formula & symmetry & method & remark & result \\
\hline
Ti on amorphous HfO2 & - & r2SCAN with HSE06 band edges & a learned potential made the glass; doubtful & hole barrier 4.33 eV \\
cubic Nb(110)/rhombohedral NdAlO$_3$(10$\bar{1}$4) interface & - & r2SCAN+rVV10 & - & shortest distance across 2.18 Å; interface dipole 1.10 eV \\
tetragonal Nb$_5$Si$_3$(110)/trigonal AlAsO$_4$(01$\bar{1}$2) interface & - & r2SCAN+rVV10 & - & shortest distance across 2.16 Å; interface dipole -1.12 eV \\
I-42m Cu2ZnGeS4(001) on I41/a SrMoO4(001) & - & r2SCAN+rVV10 & - & work of separation 0.684 J/m²; shortest distance across 2.17 Å; interface dipole 0.653 eV \\
TiO$_2$(110) [P4$_2$/mnm]/orthorhombic BaZnOS(110) interface & - & r2SCAN+rVV10 & - & work of separation 1.68 J/m²; shortest distance across 1.93 Å; interface dipole 1.37 eV \\
InAsSb (Sb content 87.5%)/InGaSb (In content 93.75%) heterostructure on a (001) In$_{0.9375}$Ga$_{0.0625}$Sb substrate & - & HSE06 + SOC & a layer has next to no gap & electron barrier from the first layer into the second 0.143 eV; hole barrier from the first layer into the second -0.0230 eV; calculated first layer's gap -0.0568 eV; calculated second layer's gap 0.0628 eV \\
rhombohedral Ge$_4$As$_2$Te$_7$(0001)/orthorhombic Ba$_2$ZnAs$_2$(110) & - & r2SCAN+rVV10 with HSE06 band edges & - & valence offset (film less substrate) -0.0974 eV \\
cubic Au(111)/orthorhombic Ag$_2$SeO$_4$(001) interface & - & r2SCAN+rVV10 & this method failed a lab check: work of separation & work of separation 1.05 J/m² \\
MoSTe/BiITe vdW heterojunction & - & HSE06 with r2SCAN's spin-orbit shift & - & calculated lower sheet's gap 1.17 eV; calculated upper sheet's gap 1.49 eV \\
cubic AgBr(110)/cubic Ge(110) interface, fit 2 & - & r2SCAN+rVV10 & - & work of separation 1.10 J/m²; shortest distance across 2.49 Å; interface dipole 0.347 eV \\
cubic TiRe(110)/tetragonal AgInSe$_2$(110) contact & - & r2SCAN+rVV10 with HSE06 band edges & this method failed a lab check: a barrier's change between two metals on one substrate & electron barrier -0.402 eV; hole barrier 1.28 eV \\
film of Cu(001) on Ti-terminated Ti$_2$SC(0001) & - & r2SCAN+rVV10 & - & work of separation 4.00 J/m²; work of adhesion (at most twice the metal's surface energy) 4.00 J/m²; contact angle 10.9 degrees; spacing 2.25 Å \\
monoclinic Ba$_6$SbP$_3$ & P2$_1$/m, no. 11 & DFT-HSE06 & - & calculated least direct gap 1.09 eV; calculated band gap with spin-orbit coupling 1.05 eV \\
tetragonal PrOCl(001)/tetragonal Cu$_2$ZnSnSe$_4$(100) & - & r2SCAN+rVV10 with HSE06 band edges & 4f levels left out & valence offset (film less substrate) -2.19 eV; conduction offset (film less substrate) 2.94 eV \\
SiC(110) [F$\bar{4}$3m]/rhombohedral Ba$_2$BiSbO$_6$(10$\bar{1}$4) interface & - & r2SCAN+rVV10 & - & work of separation 2.01 J/m²; shortest distance across 1.64 Å; interface dipole 0.952 eV \\
trigonal Pr$_2$O$_3$(0001)/cubic LiH(100) & - & r2SCAN+rVV10 with HSE06 band edges & 4f levels left out & valence offset (film less substrate) -1.55 eV; conduction offset (film less substrate) -0.320 eV \\